DFT results

Formula  Case  Functional  Work function (0.9 per nm²) [eV]  Mean Bader charge per adsorbate (0.9 per nm²) [e]  Work function (3.7 per nm²) [eV]  Mean Bader charge per adsorbate (3.7 per nm²) [e]  Work function (5.6 per nm²) [eV]  Mean Bader charge per adsorbate (5.6 per nm²) [e]
overlayer of SiH on the Si-terminated hexagonal MoSi2(10-11) surface  1.07 nm² cell  rev-vdW-DF2  4.95  -0.02  4.62  -0.03  4.25  -0.06